Within rev-vdW-DF2, the reaction SiHF* → SiH* + F* on Si-terminated C49-TiSi2(021) (axes a < c < b) (remark: this method missed its lab check) is found to have an activation energy from the adsorbed reactant of 0.57 eV.
Within rev-vdW-DF2, *CH3CNHCH → *CH3CNHC + *H over Ru(10-15) (remark: this method missed its lab check) is found to have an activation energy from the adsorbed reactant of 0.40 eV.
bond cleavage in MoO2Cl* yielding MoOCl* and O* on the Mo/N-terminated (001) facet of β-phase Mo2N was studied in optB88-vdW//rev-vdW-DF2 (remark: the same calculation in rev-vdW-DF2 missed its lab check), where its activation energy from the adsorbed reactant equals 0.94 eV.
Within r2SCAN+rVV10//rev-vdW-DF2, W(110): cyclo[CH2CH2CH2CHCH]* → cyclo[CH2CH2CHCHCH]* + H* (remark: the same calculation in rev-vdW-DF2 missed its lab check) is found to have an activation energy from the adsorbed reactant of 0.33 eV and a transition-state energy referenced to the vapor-phase reactant of -1.99 eV.
the reaction Si2H6* → 2 SiH3* on Mo(110) precovered with 10.7 O per nm² (1.12 nm² cell) was studied in optB88-vdW//rev-vdW-DF2 (remark: the same calculation in rev-vdW-DF2 missed its lab check on clean surfaces' barriers; the layer rearranges into a higher form than its reference, and a lower one may exist; an adsorbate has partly split; an adsorbed state may be short-lived; it may split as it lands; the layer has a lower arrangement that the search missed), where its activation energy from the adsorbed reactant equals 0.57 eV.
*CFO → *CF + *O over Rh(211) was studied in optB88-vdW//rev-vdW-DF2 (remark: the same calculation in rev-vdW-DF2 missed its lab check), where its activation energy from the adsorbed reactant equals 1.28 eV.
Within optB88-vdW//rev-vdW-DF2, the reaction H2* → 2 H* on Si-terminated tetragonal MoSi2(112) precovered with 12.1 Si per nm² (periodic surface cell of 1.24 square nanometres) (remark: the same calculation in rev-vdW-DF2 missed its lab check on clean surfaces' barriers; the surface itself rearranges; the layer rearranges into a lower form than its reference) is found to have an activation energy from the adsorbed reactant of 0.77 eV, a reverse activation barrier from the separately adsorbed products of 1.90 eV and a transition-state energy referenced to the vapor-phase reactant of 0.68 eV.
Within r2SCAN+rVV10//rev-vdW-DF2, C2H5* → CH3* + CH2* on Al-terminated RuAl(100) (remark: the same calculation in rev-vdW-DF2 missed its lab check) is found to have an activation energy from the adsorbed reactant of 2.43 eV.
Within r2SCAN+rVV10//rev-vdW-DF2, the elementary step OH* + * → H* + O* on Ir(111) with 9.7 O/nm² pre-adsorbed (periodic surface cell of 1.03 square nanometres) (remark: the same calculation in rev-vdW-DF2 missed its lab check on clean surfaces' barriers; the layer rearranges into a higher form than its reference, and a lower one may exist; the barrier may be too high, as the path starts above the reactants' lowest state; the search may have missed a lower arrangement of the layer) is found to have an activation energy from the adsorbed reactant of 1.77 eV and a reverse activation barrier from the separately adsorbed products of 1.04 eV.
Within r2SCAN+rVV10//rev-vdW-DF2, the dissociation of TaBr4* into TaBr3* and Br* on N-terminated ε-TaN(10-11) (remark: the same calculation in rev-vdW-DF2 missed its lab check) is found to have an activation energy from the adsorbed reactant of 0.19 eV.
Within r2SCAN+rVV10//rev-vdW-DF2, oxygen loss from adsorbed HCO (HCO* → CH* + O*) on the Ni/Si-terminated NiSi(010) slab with bulk axes b < a < c (remark: the same calculation in rev-vdW-DF2 missed its lab check) is found to have an activation energy from the adsorbed reactant of 1.12 eV.
Within optB88-vdW//rev-vdW-DF2, the reaction Cu(dmap)2* → Cu(CH3N(CH3)CH2C(CH3)O)(dmap)* + H* on Al-terminated θ-CuAl2(001) precovered with 1.6 dmap per nm² (1.83 nm² cell, dmap: 1-dimethylamino-2-propoxide) (remark: the same calculation in rev-vdW-DF2 missed its lab check on clean surfaces' barriers; the layer rearranges into a higher form than its reference, and a lower one may exist) is found to have an activation energy from the adsorbed reactant of 1.30 eV and a transition-state energy referenced to the vapor-phase reactant of -2.63 eV.